Computed values

MoAgPt (I4mm), on the lattice of MoRhPt; r2SCAN meta-GGA; nearest-neighbor distance averaged over all atoms 2.690 Å; mean bond length between the Ag site and its 12 nearest neighbours 2.785 Å
RuAsTe (P2<sub>1</sub>/c), +5.4% shear strain between [100] and [010]; HSE06 hybrid DFT; nearest-neighbor distance averaged over all atoms 2.477 Å; minimum distance from Te to its nearest neighbors 2.605 Å; longest Te bond length in the first coordination shell 2.701 Å
SrBiS2Cl (C2/m), on the lattice of CaBiS2Cl; r2SCAN meta-GGA; nearest-neighbor distance averaged over all atoms 2.726 Å; mean bond length between the Sr site and its 6 nearest neighbours 2.871 Å
La<sub>3</sub>GaO (Pm-3m), on the lattice of La3AlO; r2SCAN meta-GGA; nearest-neighbor distance averaged over all atoms 2.726 Å; mean bond length between the Ga site and its 12 nearest neighbours 3.560 Å
GaRhF<sub>6</sub> (R-3), on the lattice of InRhF6; r2SCAN meta-GGA; nearest-neighbor distance averaged over all atoms 1.925 Å; mean bond length between the Ga site and its 6 nearest neighbours 1.914 Å
rocksalt CdS (Fm-3m), +1% uniaxial strain along [110], other dimensions held; r2SCAN meta-GGA; nearest-neighbor distance averaged over all atoms 2.730 Å; minimum distance from S to its nearest neighbors 2.730 Å; longest S bond length in the first coordination shell 2.744 Å
Y<sub>2</sub>S<sub>3</sub> (R-3), on the lattice of Sc2S3; r2SCAN meta-GGA; nearest-neighbor distance averaged over all atoms 2.564 Å; mean bond length between the Y site and its 6 nearest neighbours 2.627 Å
K<sub>2</sub>CdCl<sub>2</sub>Br<sub>2</sub> (I4/mmm), on the lattice of Rb2CdCl2Br2; r2SCAN meta-GGA; nearest-neighbor distance averaged over all atoms 2.898 Å; mean bond length between the K site and its 9 nearest neighbours 3.591 Å